| Formula | Functional | log10 of the forward rate constant in s⁻¹ at 200 °C | log10 of the forward rate constant in s⁻¹ at 300 °C | log10 of the forward rate constant in s⁻¹ at 400 °C | log10(k_rev/s⁻¹) at 300 °C, per site at unit coverages |
|---|---|---|---|---|---|
| *CCO → *C2 + *O over Rh(100) | harmonic transition-state theory on RPBE//rev-vdW-DF2 | -17.3 | -12.2 | -8.6 | -0.3 |
| formation of cyclo[C(CH2CH2)CHCHCHCH]* and H* from adsorbed C5H4Et on Ir(100) | harmonic transition-state theory on RPBE//rev-vdW-DF2 | 5.0 | 6.2 | 7.0 | 5.3 |